Calculated properties

Formula; System; Theory; Remark; log10 rate constant (cm3 molecule-1 s-1, 100 °C, high-P limit); log10 rate constant (cm3 molecule-1 s-1, 200 °C, high-P limit); log10 rate constant (cm3 molecule-1 s-1, 300 °C, high-P limit); log10 rate constant (cm3 molecule-1 s-1, 400 °C, high-P limit)
gas-phase addition reaction of OsO4 with CH3OH giving OsO3(CH3O)(OH); -; transition-state theory with Eckart tunneling on ωB97M-V//ωB97X-D3(BJ); "not checked against measurements; may be far slower at low pressure"; -27.8; -24.8; -22.9; -21.4
gas-phase silylation MoO2(acac)2 + SiHCl3 → MoO2(SiCl3)(acac) + Hacac; Hacac: acetylacetone (enol), acac: acetylacetonate; transition-state theory with Eckart tunneling on PW6B95-D3(BJ)//ωB97X-D3(BJ); "not checked against measurements; a far lower saddle may exist; another path may be far faster"; -41.5; -36.2; -32.7; -30.1
TaH3I2 + SiH4 → TaH4I + SiH3I (gas-phase ligand exchange); -; transition-state theory with Eckart tunneling on r2SCAN-D4//ωB97X-D3(BJ); not checked against measurements; -25.9; -22.2; -19.9; -18.8
BBr3 + Al(CH3)2Cl → BBr2Cl + Al(CH3)2Br (gas-phase ligand exchange); -; transition-state theory with Eckart tunneling on CCSD(T)//ωB97X-D3(BJ); "not checked against measurements; overstated, as the saddle lies below the reactants; its basis overbinds saddles with such heavy atoms, so the barrier is probably too low"; -12.9; -13.4; -13.7; -13.8